Simulation summary

Formula, Symmetry, System, Method, Remark, Result
cubic Ta, "Im-3m, no. 229", "uniaxial strain ⊥ (100), zero transverse strain", DFT-r2SCAN, past the first instability in r2SCAN, volume change (at 21% tensile strain) 21.0 %; volume change (at 24% tensile strain) 24.0 %; volume change (at 27% tensile strain) 27.0 %; volume change (at 30% tensile strain) 30.0 %; volume change (at 33% tensile strain) 33.0 %; volume change (at 36% tensile strain) 36.0 %
"missing O atom with H added, near the boundary of amorphous SiO2 on amorphous InGaZnO4 (model 2)", -, 3.2 angstroms inside the InGaZnO4 (amorphous) from interface 1, DFT-r2SCAN, one site in one model; the passivant doesn't stay bonded at the defect; includes a wider rearrangement of the stack; an unsure charge correction; not checked against measurements, binding energy (positive if bound) relative to interstitial H 5.0 Å into the amorphous InGaZnO4 (Fermi level at the CBM of amorphous InGaZnO4) 1.46 eV
a-HfO2 slab with 6.7 surface OH per nm², -, "reaction [C6H6N]* + Hf(MeCp)2Me2 → Me* + [C6H6N]Hf(MeCp)2Me (Hf(MeCp)2Me2 = dimethylbis(methylcyclopentadienyl)hafnium) at a full inhibitor layer of aniline (bound by aniline + OH* → C6H6N* + H2O; 4.2 per nm²), 1.19 nm² supercell", r2SCAN+rVV10, "not checked against measurements; a higher saddle may lie on the way; from a constrained structure, not a true saddle; one patch of a glass that a learned potential made", transition-state energy (relative to the separated reactants) 1.58 eV
bare TiN(100) slab, -, "reaction Ru(chd)(CO)3 → C9H7O3Ru* + H* (by C-H scission, on the surface's metal atoms; Ru(chd)(CO)3 = tricarbonyl(1,3-cyclohexadiene)ruthenium) at a full inhibitor layer of butanal (bound by butanal → C4H7O* + ½ H2; 5.6 per nm²), less one molecule per cell,, 1.78 nm² supercell, gas pressure 10 Pa", transition-state theory on r2SCAN+rVV10, "not checked against measurements; a product has no bond to the surface, and might desorb; its electronic state is in doubt; with estimated vibrations", log10 of the reverse rate constant in s⁻¹ (250 °C) 9.9
gas-phase reaction CH2CHNH2 → C2H2 + NH3, -, -, CCSD(T)//PBE0-D3(BJ), not checked against measurements, reaction enthalpy at 298 K 127.4 kJ/mol
AlN, P63mc, inversion domain boundary of the type IDB* on (11-20), PBEsol on r2SCAN geometries, not checked against measurements, fault energy 293 mJ/m²
amorphous In-Ga-Zn oxide (In:Ga:Zn = 5:1:6), -, "Zn atom (neighbours O at 1.95, 1.98 and 2.08 Å; H at 1.75 Å; nearest metal Zn at 2.80 Å; 1.75 Å from the defect) at interstitial H (charge -1; as H on metal; nearest metals Zn at 1.7 Å, Zn at 1.8 Å, Zn at 2.7 Å, Zn at 3.1 Å and Zn at 3.2 Å)", HSE06 on r2SCAN geometries, such values missed their lab check; a learned potential made the glass; usually not the lowest form at this charge, quadrupole coupling C_Q of ⁶⁷Zn 29.3 MHz; field-gradient asymmetry η 0.41
H interstitial near the SiO2/GaN(1-100) interface, -, "5.7 Å into the GaN from interface 1, bonded to 1 Ga + 1 N at charge +1, bonded to 3 Ga at charge -1", DFT-HSE06, one site in one model; shallow levels aren't counted, stable charge with the Fermi level at the VBM of GaN 1 e; stable charge with the Fermi level at the CBM of GaN -1 e